Simulation summary

RbKFe2P2 (rubidium potassium iron phosphide) in #99 / r²SCAN+rVV10 / electric field gradient (EFG) Vzz at rubidium nuclei: -4.25 ×10²¹ V/m² / EFG asymmetry (Rb): 0.07 / absolute value of the nuclear quadrupole coupling constant of rubidium: 13.7 MHz / highest NQR transition frequency for Rb: 6.86 MHz / electric field gradient (EFG) Vzz at potassium nuclei: -1.02 ×10²¹ V/m² / EFG asymmetry (K): 0.09